Relaxed structures from a DFT study of interstitial C near the interface of SiO2 on 4H-SiC(11-20)

They can include metastable forms and reference structures, such as a clean host or a free molecule. Learned potentials proposed many of the starting structures, and made any amorphous part.

A periodic cell (C81H4O57Si106, charge +3, net moment 1 μB), relaxed in r2SCAN:
248
Lattice="10.6618 0 0 0 10.0772 0 0.455 0.5969 26.1351" pbc="T T T"
C 8.082 2.092 0.484
Si 2.79 0.144 0.569
Si 8.098 0.197 0.646
C 2.805 2.059 0.56
C 4.533 7.056 0.63
Si 6.322 7.601 0.613
C 6.397 9.498 0.556
Si 1.003 2.614 0.724
Si 6.31 2.705 0.723
C 0.912 4.508 0.744
Si 4.554 5.167 0.676
Si 9.9 5.326 0.733
C 10.031 7.198 0.696
C 1.064 9.494 0.678
C 6.318 4.576 0.775
Si 1.154 7.632 0.832
Si 0.095 0.149 2.138
Si 5.423 0.133 2.104
Si 3.68 2.65 2.146
Si 8.997 2.707 2.085
C 0.099 2.03 2.229
C 5.442 2.02 2.228
C 3.667 4.532 2.212
C 9.006 4.597 2.23
Si 1.894 5.134 2.24
C 7.249 7.089 2.186
Si 3.703 7.691 2.205
Si 9.022 7.746 2.176
C 3.652 9.595 2.155
C 8.988 9.635 2.167
Si 7.227 5.202 2.26
C 1.965 7.008 2.324
Si 2.787 0.151 3.696
Si 8.078 0.175 3.665
C 2.778 2.039 3.722
C 8.11 2.064 3.692
Si 6.327 2.667 3.745
Si 4.558 5.178 3.745
C 4.59 7.079 3.747
C 9.896 7.086 3.737
Si 6.354 7.712 3.716
C 1.017 9.575 3.663
C 6.317 9.597 3.683
Si 0.998 2.654 3.755
C 0.996 4.531 3.787
C 6.33 4.555 3.784
Si 9.89 5.182 3.758
Si 1.018 7.682 3.758
Si 10.729 0.139 5.114
Si 5.433 0.159 5.24
Si 8.993 7.697 5.245
C 8.968 9.599 5.196
C 0.112 2.017 5.315
C 5.446 2.048 5.305
Si 3.664 2.663 5.27
Si 8.997 2.67 5.251
C 8.996 4.547 5.299
C 3.677 4.55 5.305
Si 1.904 5.153 5.295
Si 7.218 5.19 5.299
C 1.925 7.044 5.283
C 7.227 7.09 5.281
Si 3.691 7.703 5.272
C 3.652 9.596 5.276
C 0.957 9.492 6.647
Si 8.079 0.191 6.688
Si 2.776 0.157 6.82
C 2.766 2.046 6.844
C 8.121 2.064 6.847
Si 6.325 2.692 6.84
Si 4.559 5.207 6.836
Si 9.887 5.163 6.816
C 9.896 7.038 6.788
C 4.566 7.106 6.832
Si 1.014 7.58 6.777
Si 6.341 7.725 6.808
C 6.336 9.618 6.814
Si 1.001 2.667 6.859
C 1.009 4.558 6.866
C 6.338 4.58 6.855
C 10.616 9.708 7.592
C 9.276 9.506 8.005
Si 9.033 7.608 8.325
Si 5.462 0.197 8.365
C 5.449 2.086 8.403
Si 3.663 2.706 8.38
Si 8.965 2.768 8.404
C 3.677 4.597 8.393
C 8.995 4.629 8.393
Si 1.905 5.227 8.402
Si 7.216 5.23 8.383
C 1.892 7.142 8.383
C 7.239 7.132 8.364
Si 3.686 7.744 8.369
C 3.656 9.635 8.394
C 10.758 2.24 8.511
Si 10.619 0.532 9.074
C 2.78 2.111 9.935
C 6.351 4.618 9.943
Si 4.574 5.243 9.934
Si 9.905 5.252 9.94
C 4.592 7.142 9.905
C 9.908 7.162 9.92
Si 6.381 7.753 9.917
C 6.416 9.652 9.899
C 8.11 2.138 9.969
Si 6.317 2.736 9.95
Si 1.037 2.821 10.043
C 1.034 4.672 9.983
Si 1.029 7.761 9.956
Si 2.813 10.297 9.966
Si 8.153 0.287 10.073
C 1.043 9.658 10.159
C 5.448 2.107 11.506
Si 3.671 2.732 11.467
Si 9.006 2.761 11.524
C 3.7 4.612 11.485
C 9.037 4.636 11.483
Si 7.254 5.25 11.481
Si 1.942 5.28 11.524
C 7.282 7.147 11.456
C 1.937 7.167 11.49
Si 3.719 7.758 11.451
Si 9.051 7.77 11.493
C 3.714 9.651 11.486
C 9.034 9.665 11.546
Si 5.477 10.296 11.489
C 10.778 2.134 11.579
Si 10.814 10.304 11.682
C 4.657 7.087 12.927
C 2.749 2.084 12.952
C 8.086 2.094 13.049
Si 6.335 2.74 13.05
C 6.382 4.611 13.043
Si 4.605 5.209 13.034
Si 9.961 5.285 13.014
C 9.966 7.168 13.03
Si 6.397 7.773 12.987
C 6.326 9.67 13.025
Si 2.799 10.284 13.047
Si 1.028 2.788 13.14
C 1.093 4.679 13.088
Si 1.09 7.792 13.069
Si 8.095 10.275 13.084
C 1.036 9.667 13.156
Si 3.879 7.714 14.447
Si 3.558 2.66 14.48
Si 8.984 2.787 14.504
C 9.052 4.66 14.513
Si 7.305 5.338 14.529
C 7.274 7.195 14.527
C 3.738 9.577 14.543
C 9.008 9.603 14.55
C 5.372 2.068 14.64
C 3.738 4.545 14.622
C 2.094 7.259 14.575
Si 9.033 7.743 14.579
Si 5.494 10.239 14.64
Si 10.72 10.268 14.648
C 10.734 2.089 14.66
Si 2.002 5.379 14.652
H 8.51 9.96 15.461
H 2.882 2.129 15.679
O 4.775 7.287 15.768
O 3.064 9.537 15.829
O 5.506 2.726 15.885
O 6.45 5.017 15.882
O 0.97 5.095 15.866
O 9.723 6.967 15.884
O 6.231 9.482 15.882
O 8.441 2.392 16.005
Si 4.985 4.35 16.038
Si 10.025 5.355 15.975
Si 6.317 7.831 16.027
Si 1.795 8.444 16.037
O 0.572 9.51 15.992
O 0.329 2.495 16.056
Si 9.663 2.848 17.017
O 9.59 4.471 17.266
O 6.967 7.459 17.449
O 1.698 7.579 17.37
O 4.339 4.626 17.458
O 9.645 2.07 18.382
Si 7.18 8.107 18.948
Si 4.545 4.233 19.021
Si 1.752 7.749 18.987
O 8.624 8.853 18.962
O 5.864 9.037 19.136
O 3.989 2.754 19.234
O 3.336 7.969 19.23
O 6.121 4.26 19.343
O 0.651 8.881 19.357
O 3.679 10.378 19.598
O 1.403 6.42 19.843
O 3.747 5.254 19.947
Si 4.415 8.99 19.858
Si 9.295 2.07 19.965
Si 9.851 9.17 20
Si 3.275 1.701 20.209
O 1.688 1.98 20.211
O 7.738 2.378 20.201
O 7.204 7.057 20.16
O 9.707 0.618 20.481
Si 6.862 3.648 20.654
O 10.145 3.174 20.771
Si 2.456 5.658 20.828
Si 0.982 2.939 21.306
O 7.738 4.817 21.321
O 1.73 4.362 21.438
O 9.714 8.331 21.363
O 4.617 8.617 21.414
Si 7.171 6.297 21.59
O 5.766 3.236 21.745
O 3.688 1.751 21.767
O 3.009 6.59 22.035
O 5.65 6.302 22.154
Si 4.416 7.328 22.369
Si 4.968 2.171 22.634
O 8.1 6.943 22.748
O 1.01 2.234 22.779
Si 8.975 8.297 22.786
O 5.879 0.886 22.933
O 7.984 9.532 23.102
Si 7.17 0.622 23.858
O 8.057 1.985 23.893
O 4.438 7.856 23.896
O 10.128 8.228 23.931
O 4.509 2.84 24.024
O 10.028 3.739 24.019
Si 0.84 3.088 24.133
O 2.196 3.989 24.332
O 7.564 4.525 24.399
Si 8.622 3.272 24.687
Si 3.62 3.639 25.082
Si 3.956 8.325 25.339
O 6.457 10.441 25.333
Si 7.748 5.769 25.449
O 7.435 7.395 25.433
Si 10.283 8.939 25.351
O 3.864 9.965 25.45
O 4.298 5.066 25.503
O 0.968 9.918 25.477
O 9.16 10.097 25.483
O 0.735 2.413 25.616
O 9.356 5.624 25.64
H 5.987 2.842 25.709
O 2.463 7.716 25.662
H 1.895 5.498 26.005

A periodic cell (C81H4O57Si106, charge +4), relaxed in r2SCAN:
248
Lattice="10.6618 0 0 0 10.0772 0 0.455 0.5969 26.1351" pbc="T T T"
C 8.079 2.094 0.481
C 6.381 9.502 0.535
Si 2.794 0.149 0.56
Si 8.118 0.208 0.646
C 2.805 2.062 0.555
C 4.533 7.061 0.628
Si 6.328 7.588 0.606
Si 1.003 2.616 0.715
Si 6.309 2.711 0.721
C 0.913 4.511 0.74
Si 4.553 5.167 0.67
Si 9.899 5.324 0.728
C 10.031 7.199 0.696
C 1.064 9.498 0.669
C 6.318 4.58 0.769
Si 1.155 7.629 0.83
Si 5.425 0.144 2.11
Si 0.096 0.151 2.137
Si 3.677 2.654 2.142
Si 8.998 2.708 2.093
C 3.653 9.598 2.149
C 0.098 2.033 2.224
C 5.442 2.027 2.226
C 3.666 4.537 2.209
C 9.005 4.599 2.227
Si 1.893 5.137 2.236
C 7.249 7.095 2.182
Si 3.707 7.694 2.204
Si 9.025 7.744 2.178
C 8.986 9.637 2.17
Si 7.225 5.203 2.257
C 1.968 7.013 2.323
Si 2.79 0.155 3.696
Si 8.075 0.179 3.669
C 2.778 2.042 3.719
C 8.108 2.067 3.692
Si 6.327 2.673 3.746
Si 4.556 5.182 3.744
C 4.59 7.083 3.746
C 9.898 7.088 3.736
Si 6.353 7.714 3.718
C 1.02 9.575 3.661
C 6.317 9.6 3.682
Si 1 2.656 3.754
C 0.996 4.534 3.784
C 6.329 4.56 3.782
Si 9.89 5.183 3.758
Si 1.02 7.683 3.76
Si 10.728 0.145 5.112
Si 5.432 0.162 5.242
Si 8.994 7.698 5.247
C 8.969 9.601 5.194
C 0.112 2.02 5.311
C 5.446 2.051 5.304
Si 3.664 2.667 5.27
Si 8.998 2.673 5.253
C 8.995 4.549 5.298
C 3.676 4.553 5.303
Si 1.904 5.155 5.296
Si 7.218 5.194 5.299
C 1.925 7.047 5.284
C 7.228 7.093 5.28
Si 3.692 7.705 5.273
C 3.652 9.598 5.275
C 0.959 9.498 6.646
Si 8.077 0.194 6.687
Si 2.781 0.16 6.82
C 2.767 2.047 6.842
C 8.121 2.066 6.846
Si 6.326 2.695 6.84
Si 4.559 5.209 6.836
Si 9.887 5.163 6.817
C 9.897 7.039 6.788
C 4.566 7.108 6.832
Si 1.016 7.578 6.782
Si 6.341 7.726 6.81
C 6.335 9.619 6.814
Si 1.001 2.668 6.859
C 1.008 4.558 6.865
C 6.338 4.582 6.855
C 10.611 9.703 7.582
C 9.278 9.507 7.998
Si 9.034 7.607 8.327
Si 5.461 0.198 8.367
C 5.448 2.087 8.402
Si 3.663 2.707 8.38
Si 8.966 2.768 8.404
C 3.676 4.597 8.393
C 8.995 4.628 8.393
Si 1.905 5.228 8.403
Si 7.216 5.232 8.383
C 1.893 7.143 8.384
C 7.239 7.134 8.365
Si 3.686 7.744 8.371
C 3.655 9.636 8.394
C 10.759 2.236 8.507
Si 10.617 0.528 9.073
C 2.779 2.111 9.934
Si 6.316 2.738 9.949
C 6.35 4.618 9.943
Si 4.573 5.245 9.934
Si 9.905 5.253 9.941
C 4.591 7.142 9.906
C 9.908 7.163 9.921
Si 6.38 7.753 9.919
C 6.413 9.652 9.9
C 8.109 2.137 9.971
Si 1.036 2.821 10.041
C 1.033 4.671 9.983
Si 1.028 7.761 9.959
Si 2.812 10.297 9.966
Si 8.143 0.289 10.082
C 1.041 9.658 10.158
C 5.445 2.107 11.506
Si 3.669 2.733 11.465
Si 9.005 2.763 11.525
C 3.699 4.613 11.485
C 9.036 4.636 11.484
Si 1.941 5.28 11.524
Si 7.254 5.25 11.482
C 7.282 7.146 11.458
C 1.936 7.167 11.492
Si 3.718 7.758 11.453
Si 9.051 7.769 11.495
C 3.712 9.65 11.487
C 9.033 9.666 11.546
Si 5.474 10.295 11.492
C 10.776 2.134 11.578
Si 10.813 10.305 11.682
C 4.657 7.089 12.931
C 2.747 2.083 12.954
Si 6.334 2.741 13.045
C 6.381 4.61 13.045
Si 4.605 5.208 13.036
Si 9.961 5.287 13.017
C 9.965 7.17 13.032
Si 6.399 7.772 12.99
C 6.326 9.669 13.026
Si 2.798 10.284 13.047
C 8.084 2.093 13.053
Si 1.025 2.79 13.136
C 1.093 4.68 13.089
Si 1.089 7.792 13.071
Si 8.095 10.276 13.088
C 1.034 9.668 13.157
Si 3.553 2.662 14.481
Si 8.982 2.79 14.508
C 9.052 4.662 14.516
Si 7.307 5.338 14.533
C 7.274 7.195 14.531
Si 3.883 7.707 14.455
C 3.739 4.545 14.624
C 2.095 7.264 14.578
Si 9.035 7.743 14.583
C 3.733 9.582 14.55
C 9.007 9.605 14.553
Si 5.504 10.235 14.644
C 5.366 2.063 14.652
C 10.734 2.09 14.663
Si 2.004 5.379 14.654
Si 10.723 10.268 14.65
H 8.512 9.964 15.465
H 2.881 2.128 15.683
O 4.776 7.287 15.775
O 3.066 9.542 15.826
O 5.517 2.726 15.882
O 6.449 5.015 15.883
O 0.973 5.098 15.867
O 9.728 6.969 15.886
O 6.234 9.478 15.887
O 8.444 2.392 16.008
O 0.331 2.498 16.05
Si 4.985 4.349 16.044
Si 10.027 5.357 15.981
Si 6.321 7.827 16.036
Si 1.793 8.446 16.046
O 0.574 9.515 15.995
Si 9.665 2.848 17.023
O 9.593 4.471 17.269
O 1.702 7.58 17.374
O 4.335 4.622 17.46
O 6.971 7.451 17.454
O 9.657 2.063 18.381
Si 4.542 4.225 19.024
Si 1.754 7.744 18.995
Si 7.181 8.106 18.953
O 8.625 8.851 18.961
O 5.863 9.034 19.134
O 3.997 2.74 19.226
O 3.34 7.958 19.236
O 6.119 4.261 19.343
O 0.653 8.878 19.361
O 3.67 10.367 19.604
O 1.4 6.415 19.847
Si 4.416 8.984 19.859
Si 9.297 2.065 19.963
O 3.738 5.237 19.953
Si 9.851 9.168 19.998
Si 3.272 1.697 20.203
O 1.687 1.986 20.204
O 7.739 2.374 20.189
O 7.205 7.059 20.169
O 9.707 0.614 20.484
Si 6.866 3.643 20.648
O 10.14 3.17 20.773
Si 2.45 5.653 20.833
Si 0.979 2.938 21.302
O 7.742 4.81 21.318
O 9.708 8.328 21.363
O 4.626 8.611 21.415
O 1.721 4.362 21.451
Si 7.172 6.288 21.59
O 5.779 3.225 21.747
O 3.683 1.757 21.764
O 3.01 6.586 22.038
O 5.652 6.292 22.159
Si 4.42 7.32 22.364
Si 4.963 2.172 22.627
O 1.009 2.227 22.776
O 8.101 6.929 22.756
Si 8.972 8.285 22.783
O 5.863 0.877 22.94
O 7.975 9.514 23.118
Si 7.164 0.62 23.839
O 8.056 1.975 23.896
O 4.445 7.852 23.895
O 10.127 8.224 23.931
O 4.513 2.839 24.025
O 10.026 3.736 24.014
Si 0.84 3.085 24.124
O 2.193 3.99 24.332
O 7.56 4.518 24.395
Si 8.622 3.271 24.674
Si 3.619 3.642 25.073
Si 3.955 8.325 25.33
Si 10.284 8.931 25.348
O 6.464 10.482 25.348
Si 7.749 5.767 25.436
O 7.436 7.394 25.425
O 3.872 9.966 25.445
O 4.297 5.069 25.499
O 0.965 9.921 25.479
O 9.164 10.094 25.49
O 0.73 2.414 25.612
O 9.356 5.625 25.635
H 5.993 2.842 25.703
O 2.462 7.72 25.658
H 1.893 5.5 26

A periodic cell (C81H4O57Si106, charge +2), relaxed in r2SCAN:
248
Lattice="10.6618 0 0 0 10.0772 0 0.455 0.5969 26.1351" pbc="T T T"
C 8.103 2.12 0.5
Si 2.802 0.166 0.587
C 2.824 2.084 0.566
C 4.551 7.084 0.644
Si 6.34 7.63 0.632
C 6.412 9.527 0.584
Si 8.114 0.222 0.673
Si 1.022 2.643 0.728
Si 6.331 2.732 0.734
Si 4.574 5.195 0.688
C 10.052 7.228 0.721
C 1.088 9.517 0.724
C 0.934 4.54 0.753
C 6.338 4.603 0.789
Si 9.921 5.361 0.75
Si 1.175 7.675 0.857
Si 5.437 0.159 2.118
Si 9.017 2.739 2.096
Si 0.121 0.182 2.167
C 5.46 2.046 2.236
C 0.12 2.062 2.234
Si 3.699 2.677 2.15
C 3.684 4.559 2.219
C 9.029 4.627 2.245
Si 1.915 5.175 2.249
C 7.273 7.113 2.2
Si 3.721 7.718 2.223
Si 9.045 7.776 2.199
C 3.663 9.623 2.178
C 9.012 9.666 2.201
Si 7.25 5.229 2.274
C 1.981 7.047 2.354
Si 2.805 0.185 3.72
Si 8.089 0.207 3.693
C 2.795 2.069 3.726
C 8.129 2.097 3.699
Si 1.021 2.705 3.739
Si 6.386 7.729 3.735
C 6.35 9.614 3.682
Si 6.348 2.694 3.752
C 1.016 4.569 3.786
C 6.353 4.58 3.795
Si 4.583 5.196 3.752
Si 9.905 5.218 3.777
C 4.62 7.095 3.754
C 9.913 7.121 3.768
Si 1.028 7.713 3.796
C 1.018 9.618 3.76
Si 10.616 0.293 5.084
Si 5.514 0.173 5.244
C 3.745 9.601 5.242
C 0.112 2.121 5.285
C 5.475 2.061 5.303
Si 3.698 2.683 5.267
Si 8.983 2.727 5.271
C 3.702 4.562 5.307
C 9.012 4.6 5.318
Si 1.931 5.151 5.297
Si 7.232 5.218 5.321
C 1.954 7.047 5.297
C 7.254 7.114 5.303
Si 3.735 7.7 5.283
Si 9.024 7.73 5.291
C 8.943 9.629 5.262
Si 3.103 0.199 6.833
Si 8.103 0.192 6.839
C 2.809 2.04 6.832
C 8.131 2.081 6.835
C 4.589 7.098 6.841
Si 6.368 7.73 6.842
C 1.533 9.246 6.85
C 6.348 9.621 6.829
C 0.492 9.964 6.847
Si 1.017 2.678 6.862
Si 6.347 2.695 6.852
C 1.032 4.571 6.869
C 6.356 4.582 6.863
Si 4.583 5.198 6.852
Si 9.893 5.192 6.859
C 9.93 7.113 6.853
Si 1.097 7.406 6.871
C 5.471 2.064 8.401
C 10.771 2.127 8.442
Si 3.695 2.684 8.399
Si 8.98 2.723 8.402
C 3.705 4.563 8.397
C 9.015 4.597 8.4
Si 1.934 5.154 8.443
Si 7.235 5.217 8.406
C 1.953 7.051 8.449
C 7.251 7.112 8.384
Si 3.731 7.702 8.399
Si 9.025 7.724 8.411
C 3.741 9.603 8.425
C 8.945 9.62 8.414
Si 5.511 10.253 8.413
Si 10.612 0.296 8.61
C 2.788 2.067 9.917
C 8.116 2.073 9.942
C 6.364 4.582 9.946
Si 9.912 5.213 9.948
C 4.601 7.093 9.921
C 9.921 7.109 9.935
Si 6.373 7.724 9.942
C 1.005 9.628 9.933
Si 2.796 10.259 9.944
Si 1.021 2.712 10.005
Si 6.341 2.697 9.965
C 1.028 4.582 9.97
Si 4.59 5.2 9.954
Si 1.024 7.722 9.96
C 6.34 9.614 9.956
Si 8.086 10.257 9.983
C 5.443 2.072 11.5
C 10.773 2.084 11.537
Si 3.67 2.687 11.469
Si 9.001 2.7 11.495
C 3.696 4.568 11.48
C 9.036 4.585 11.473
Si 1.933 5.219 11.515
Si 7.257 5.211 11.492
C 1.927 7.115 11.478
C 7.282 7.108 11.461
Si 3.705 7.716 11.457
Si 9.049 7.738 11.494
C 3.667 9.608 11.473
C 9.006 9.628 11.482
Si 5.431 10.259 11.496
Si 10.779 10.264 11.532
C 2.736 2.041 12.938
C 4.647 7.042 12.92
C 8.084 2.054 13.015
C 6.378 4.576 13.038
Si 4.598 5.164 13.038
Si 9.95 5.237 13.004
C 9.953 7.12 13.026
Si 1.072 7.746 13.048
Si 6.382 7.743 12.985
C 0.998 9.623 13.04
C 6.3 9.635 13.014
Si 2.763 10.239 13.026
Si 8.077 10.235 13.03
Si 1.021 2.733 13.104
Si 6.331 2.695 13.071
C 1.081 4.629 13.073
Si 3.855 7.684 14.43
Si 3.568 2.599 14.474
Si 8.973 2.739 14.473
C 9.036 4.616 14.501
Si 7.287 5.304 14.526
C 7.26 7.163 14.522
C 3.718 9.526 14.51
C 8.984 9.562 14.5
C 5.356 2.043 14.594
C 10.719 2.042 14.618
C 3.724 4.502 14.613
Si 1.994 5.331 14.637
C 2.073 7.209 14.555
Si 9.017 7.705 14.564
Si 5.445 10.225 14.622
Si 10.693 10.224 14.555
H 8.493 9.937 15.407
H 2.856 2.078 15.655
O 4.758 7.257 15.754
O 3.057 9.477 15.833
O 5.457 2.694 15.906
O 6.434 5.003 15.88
O 0.957 5.051 15.852
O 9.703 6.925 15.876
O 0.56 9.464 15.893
O 6.2 9.461 15.863
O 8.438 2.34 15.982
O 0.327 2.433 16.021
Si 4.984 4.29 16.027
Si 10.013 5.313 15.954
Si 6.293 7.813 16.007
Si 1.782 8.403 15.999
Si 9.667 2.798 16.978
O 9.588 4.42 17.246
O 4.341 4.63 17.449
O 6.949 7.463 17.445
O 1.652 7.581 17.364
O 9.661 2.04 18.362
Si 7.172 8.111 18.933
Si 4.549 4.27 19.009
Si 1.734 7.774 18.97
O 8.616 8.86 18.968
O 5.861 9.044 19.141
O 3.317 8.009 19.214
O 4.001 2.795 19.277
O 6.121 4.31 19.356
O 0.64 8.909 19.358
O 3.702 10.41 19.611
Si 4.41 9.007 19.849
Si 9.3 2.085 19.937
O 3.747 5.3 19.93
O 1.397 6.457 19.855
Si 9.84 9.19 20.001
Si 3.291 1.727 20.227
O 1.701 1.985 20.227
O 7.748 2.42 20.172
O 7.204 7.075 20.165
O 9.685 0.636 20.489
Si 6.871 3.679 20.647
O 10.154 3.187 20.746
Si 2.458 5.686 20.818
Si 0.986 2.96 21.297
O 7.744 4.841 21.335
O 1.737 4.382 21.424
O 9.722 8.358 21.375
O 4.604 8.629 21.409
Si 7.179 6.324 21.596
O 5.79 3.244 21.747
O 3.7 1.769 21.791
O 3.014 6.598 22.044
O 5.659 6.33 22.17
Si 4.416 7.347 22.373
Si 4.988 2.192 22.643
O 1.011 2.269 22.779
O 8.109 6.97 22.757
Si 8.987 8.323 22.801
O 5.894 0.908 22.959
O 7.997 9.557 23.122
Si 7.187 0.647 23.882
O 8.076 2.011 23.91
O 4.434 7.883 23.902
O 4.536 2.875 24.032
O 10.044 3.772 24.034
O 10.138 8.259 23.952
Si 0.857 3.118 24.136
O 2.217 4.014 24.335
O 7.585 4.553 24.416
Si 8.641 3.298 24.702
Si 3.641 3.665 25.089
O 7.449 7.424 25.449
Si 3.969 8.351 25.352
Si 10.306 8.975 25.373
O 6.475 10.467 25.355
O 4.316 5.093 25.515
Si 7.768 5.799 25.465
O 0.978 9.948 25.504
O 3.878 9.99 25.466
O 9.16 10.113 25.51
O 0.754 2.444 25.62
H 6.01 2.873 25.719
O 9.376 5.658 25.657
O 2.483 7.739 25.691
H 1.912 5.53 26.013

A periodic cell (C81H4O57Si106, charge +1, net moment 1 μB), relaxed in r2SCAN:
248
Lattice="10.6618 0 0 0 10.0772 0 0.455 0.5969 26.1351" pbc="T T T"
C 8.112 2.133 0.5
Si 2.815 0.176 0.591
C 2.832 2.097 0.564
C 4.563 7.096 0.646
Si 6.354 7.642 0.64
C 6.427 9.539 0.589
Si 8.129 0.233 0.682
Si 1.03 2.657 0.734
Si 6.339 2.744 0.741
Si 4.583 5.207 0.695
C 10.064 7.242 0.727
C 1.101 9.532 0.732
C 0.945 4.555 0.756
C 6.347 4.615 0.794
Si 9.932 5.375 0.761
Si 1.187 7.691 0.871
Si 5.452 0.17 2.125
Si 9.027 2.752 2.105
Si 0.14 0.195 2.187
C 0.128 2.077 2.23
C 5.467 2.058 2.235
Si 3.704 2.688 2.156
C 3.692 4.571 2.22
C 7.287 7.124 2.203
Si 3.733 7.731 2.231
Si 9.059 7.792 2.212
C 3.679 9.635 2.172
C 9.031 9.681 2.203
C 9.039 4.641 2.251
Si 1.924 5.195 2.26
Si 7.26 5.241 2.284
C 1.992 7.066 2.365
Si 2.82 0.192 3.722
Si 8.113 0.217 3.705
C 2.798 2.08 3.72
C 8.133 2.11 3.694
Si 1.021 2.729 3.739
Si 6.4 7.742 3.742
C 6.377 9.625 3.675
Si 6.354 2.703 3.756
C 1.026 4.59 3.785
C 6.36 4.59 3.798
Si 4.59 5.204 3.758
Si 9.915 5.236 3.788
C 4.634 7.101 3.754
C 9.925 7.138 3.776
Si 1.041 7.734 3.823
C 1.031 9.64 3.776
Si 10.655 0.336 5.141
Si 5.53 0.175 5.235
C 3.79 9.604 5.211
C 5.481 2.065 5.297
C 0.101 2.169 5.255
Si 3.699 2.682 5.268
Si 8.989 2.746 5.266
C 3.705 4.564 5.306
C 9.013 4.618 5.322
Si 1.932 5.162 5.312
Si 7.238 5.231 5.327
C 1.959 7.051 5.317
C 7.266 7.126 5.308
Si 3.739 7.708 5.284
Si 9.044 7.752 5.31
C 8.964 9.649 5.267
Si 3.076 0.16 6.785
Si 8.107 0.189 6.843
C 2.805 2.022 6.815
C 8.132 2.083 6.83
Si 6.349 2.692 6.85
C 4.59 7.095 6.842
Si 6.367 7.732 6.844
C 6.35 9.621 6.826
Si 1.005 2.652 6.852
C 1.034 4.556 6.875
C 6.356 4.58 6.862
Si 4.581 5.194 6.853
Si 9.904 5.2 6.867
C 9.943 7.12 6.869
Si 1.122 7.454 6.92
C 1.555 9.228 6.851
C 0.495 10.004 6.856
C 5.466 2.053 8.395
C 10.755 2.107 8.443
Si 3.686 2.662 8.381
Si 8.979 2.714 8.401
C 3.705 4.54 8.394
C 9.01 4.591 8.401
Si 1.932 5.133 8.448
Si 7.233 5.212 8.405
C 7.244 7.103 8.387
Si 3.721 7.691 8.4
Si 9.017 7.725 8.414
C 3.733 9.592 8.408
C 8.9 9.614 8.439
Si 5.496 10.241 8.405
C 1.964 7.003 8.479
Si 10.585 0.252 8.562
C 2.776 2.049 9.907
C 8.102 2.063 9.942
C 6.356 4.57 9.945
Si 4.582 5.186 9.946
Si 9.906 5.201 9.945
C 4.596 7.078 9.923
C 9.913 7.096 9.939
Si 6.363 7.715 9.939
C 0.985 9.609 9.922
Si 2.776 10.239 9.919
Si 1.003 2.688 9.992
Si 6.33 2.685 9.957
C 1.018 4.557 9.975
Si 1.022 7.704 9.956
C 6.317 9.605 9.96
Si 8.062 10.244 9.981
C 5.429 2.059 11.496
C 10.76 2.064 11.535
Si 3.655 2.67 11.455
Si 8.989 2.685 11.488
C 3.685 4.552 11.476
C 9.026 4.571 11.474
Si 1.921 5.202 11.508
Si 7.248 5.199 11.486
C 1.916 7.097 11.484
C 7.272 7.095 11.462
Si 3.693 7.702 11.451
Si 9.04 7.726 11.489
C 3.647 9.593 11.465
C 8.99 9.614 11.484
Si 5.411 10.244 11.487
Si 10.766 10.245 11.514
C 2.722 2.025 12.931
C 4.636 7.028 12.919
C 8.07 2.04 13.014
C 6.367 4.562 13.036
Si 4.586 5.15 13.028
Si 9.939 5.223 12.998
C 9.942 7.106 13.027
Si 1.061 7.732 13.043
Si 6.37 7.73 12.978
C 0.983 9.608 13.035
C 6.284 9.622 13.01
Si 2.747 10.223 13.013
Si 8.064 10.22 13.023
Si 1.006 2.716 13.092
Si 6.316 2.681 13.062
C 1.07 4.612 13.073
Si 3.844 7.67 14.424
Si 3.554 2.585 14.462
Si 8.96 2.724 14.467
C 9.024 4.602 14.5
Si 7.275 5.292 14.52
C 7.248 7.151 14.52
C 3.705 9.512 14.502
C 8.97 9.55 14.498
Si 10.679 10.209 14.544
C 5.341 2.03 14.588
C 10.706 2.027 14.611
C 3.712 4.488 14.609
Si 1.98 5.316 14.63
C 2.062 7.196 14.556
Si 9.006 7.693 14.558
Si 5.431 10.212 14.611
H 8.481 9.924 15.406
H 2.846 2.068 15.649
O 4.746 7.249 15.755
O 3.043 9.469 15.826
O 5.449 2.683 15.902
O 0.946 5.042 15.852
O 6.423 4.993 15.878
Si 10.001 5.302 15.946
O 9.688 6.913 15.877
O 0.545 9.452 15.889
O 6.184 9.454 15.86
O 8.43 2.328 15.983
O 0.319 2.421 16.016
Si 4.973 4.277 16.016
Si 6.283 7.806 15.999
Si 1.769 8.394 15.989
Si 9.662 2.789 16.969
O 9.58 4.41 17.244
O 4.337 4.62 17.444
O 6.94 7.465 17.444
O 1.645 7.582 17.365
O 9.661 2.037 18.36
Si 7.17 8.115 18.928
Si 4.55 4.277 19.003
Si 1.731 7.784 18.965
O 8.615 8.864 18.969
O 5.862 9.051 19.142
O 3.314 8.023 19.212
O 4.004 2.805 19.289
O 6.122 4.321 19.355
O 0.639 8.92 19.358
O 3.71 10.421 19.616
Si 9.303 2.093 19.933
O 3.748 5.314 19.919
O 1.398 6.47 19.858
Si 4.411 9.014 19.85
Si 9.838 9.197 20.003
Si 3.298 1.734 20.239
O 1.707 1.986 20.236
O 7.752 2.435 20.168
O 7.203 7.082 20.163
O 9.68 0.644 20.49
Si 6.873 3.693 20.646
O 10.161 3.194 20.74
Si 2.463 5.696 20.814
Si 0.989 2.968 21.3
O 7.747 4.854 21.333
O 1.743 4.389 21.413
O 9.728 8.37 21.379
O 4.604 8.634 21.409
Si 7.183 6.337 21.598
O 5.792 3.256 21.744
O 3.71 1.774 21.8
O 3.02 6.603 22.042
O 5.663 6.34 22.172
Si 4.419 7.356 22.38
Si 4.998 2.205 22.652
O 1.016 2.285 22.782
O 8.114 6.987 22.753
Si 8.996 8.339 22.809
O 5.91 0.924 22.962
O 8.006 9.575 23.119
Si 7.203 0.665 23.892
O 8.088 2.031 23.909
O 4.433 7.893 23.904
O 4.545 2.894 24.032
O 10.053 3.789 24.031
O 10.146 8.275 23.958
Si 0.866 3.137 24.141
O 2.231 4.029 24.327
O 7.599 4.571 24.419
Si 8.653 3.314 24.714
Si 3.649 3.679 25.097
Si 3.978 8.364 25.361
Si 10.316 8.99 25.385
O 6.488 10.481 25.358
O 4.328 5.108 25.514
Si 7.779 5.811 25.478
O 7.46 7.435 25.451
O 0.982 9.967 25.511
O 3.887 10.004 25.461
O 9.165 10.126 25.507
O 0.764 2.462 25.619
H 6.021 2.894 25.718
O 9.388 5.67 25.664
O 2.491 7.755 25.698
H 1.922 5.548 26.017
